First-principles data

| Formula | Symmetry | System | Functional | Valence band maximum below the vacuum level [eV] |
|---|---|---|---|---|
| hexagonal YInO3(21-30) | P63cm, #185 | terminated by a half-occupied layer of O over 0.5 In (out of YInO), a half-occupied layer of O, YIn0.5O2 (out of YInO3) and YInO3, from the bulk band edges | HSE | 6.50 |
| GeSiS4(110) | I-4, #82 | terminated by S over SiS2, from the bulk band edges | r²SCAN | 7.08 |
| CuPt-ordered InGaP2(01-18) | - | terminated by InGaP over P, from the bulk band edges | HSE | 5.40 |
| sinoite (Si2ON2) | - | (110) face, terminated by SiN over O, from the bulk band edges | HSE | 7.76 |